Calculated properties

LDA run on Sc₈In (I4/mmm, tetragonal) finished: density of states within about 0.2 eV of the Fermi level = 1.840 states/eV per atom
r2SCAN run on Sc₃TiIn₄ (I4/mmm, tetragonal) finished: energy of formation = -0.50 eV per atom